{"formula": "gold", "case": "biaxially strained by -2% in the (001) plane", "xc": "DFT-PBEsol", "density of states within about 0.2 eV of the Fermi level [states/eV per atom]": 0.283, "mean Fermi velocity [10⁵ m/s]": 13.44, "Drude plasma energy (mean over directions) [eV]": 8.973, "Drude plasma energy (in the basal plane) [eV]": 8.971, "Drude plasma energy (along c) [eV]": 8.977, "resistivity times mean free path, ρλ (mean over directions) [10⁻¹⁶ Ω m²]": 8.331, "expt.": "unstrained Au (Fm-3m): plasma energy 9 eV (approximate, Drude plasma energy), plasma energy 8.7 eV, plasma energy 9 eV (Drude, interband term separate)"}
{"formula": "CaCu₅", "sg": "P6/mmm", "xc": "DFT (LDA)", "density of states within about 0.2 eV of the Fermi level [states/eV per atom]": 0.447}
{"formula": "nickeline (NiAs)", "sg": "P63/mmc", "case": "+2% biaxial strain in the (11-20) plane", "xc": "DFT (LDA)", "density of states within about 0.2 eV of the Fermi level [states/eV per atom]": 0.543, "mean Fermi velocity [10⁵ m/s]": 5.829, "energy relative to the unstrained cell [meV/atom]": 6.411, "mean in-plane stress, positive in tension [GPa]": 3.609}
{"formula": "L10 titanium monoaluminide", "case": "biaxially strained by -3% in the (001) plane", "xc": "DFT-PBEsol", "density of states within about 0.2 eV of the Fermi level [states/eV per atom]": 0.928, "mean Fermi velocity [10⁵ m/s]": 3.755, "Drude plasma energy (mean over directions) [eV]": 5.275, "Drude plasma energy (in the basal plane) [eV]": 5.427, "Drude plasma energy (along c) [eV]": 4.957, "resistivity times mean free path, ρλ (mean over directions) [10⁻¹⁶ Ω m²]": 7.976}